Computed values

1. InGaZnO4, recoiling O atom, layered, Ga/Zn-ordered structure, axes b < a < c, bonded to 2 Ga and 2 Zn, 182-atom cell at 0 K, kicked along [0.08 1 0.03], 40° from pointing at a bonded neighbour, on a line that passes 0.6 Å from the O atom 3.2 Å ahead: r2SCAN molecular dynamics greatest kinetic energy of any other atom (after a recoil of 11.9 eV) 1.3 eV, greatest kinetic energy of any other atom (after a recoil of 14.3 eV) 1.6 eV
2. Si2N2O, recoiling N atom, sinoite structure, axes c < b < a, bonded to 3 Si, 200-atom cell at 0 K, kicked about 3° off [-100], 76° from pointing at a bonded neighbour, on a line that passes 0.2 Å from the N atom 3.9 Å ahead: r2SCAN molecular dynamics greatest kinetic energy of any other atom (after a recoil of 11.9 eV) 1.0 eV, greatest kinetic energy of any other atom (after a recoil of 14.3 eV) 1.6 eV, greatest kinetic energy of any other atom (after a recoil of 17.2 eV) 1.4 eV, greatest kinetic energy of any other atom (after a recoil of 18.8 eV) 1.5 eV, greatest kinetic energy of any other atom (after a recoil of 20.6 eV) 1.9 eV